Computed values

We ran HISS on the (001) BiPbO2F surface (P21/m) (film thickness 14.4 Å) (remark: doubtful: it includes the strain energy of another functional's geometry) and found that its surface energy γ is 0.43 J m-2.
We ran DFT-PBEsol on RhFe4Ti5 (P4/mmm) (remark: doubtful) and found that its spin polarization near the Fermi level is 19.99 % and its maximum local spin moment is 0.281 μB.
When P substituting for Si in a sheet of SiC (6.25% P) is calculated with SCAN, the net spin magnetic moment per cell is 1 μB and the maximum local spin moment is 0.252 μB.
When Ni4Pt2Pd2Co (Imm2) is calculated with DFT-r2SCAN, the mean nearest-neighbour (NN) distance of palladium for a coordination number of 12 is 2.649 Å.
When ScK3H4F2 (P-1) is calculated with PET-MAD-S 1.6 (machine-learned potential), the compression modulus is 22 GPa.
We ran PET-MAD-S 1.6 (machine-learned potential) on Ge2CSn3Si2 (Cm) and found that its longitudinal acoustic velocity (polycrystalline average) is 5.092 km s⁻¹, its vt (polycrystal) is 2.910 km s⁻¹ and its Debye temperature from elastic constants is 340.4 K.
When a slab cut parallel to the (10-10) plane of CuZr6As2 (slab thickness of about 13 Å, indexed in the ordered cell, Zr atoms nearest the surface replaced with Hf) is calculated with optPBE-vdW, the WF is 3.94 eV.
When Si substituting for As in CaAgAsO4 (Cmcm) (1 in 4) is calculated with DFT-PBEsol (remark: doubtful), the net spin magnetic moment per cell is 0.131 μB and the maximum local spin moment is 0.023 μB.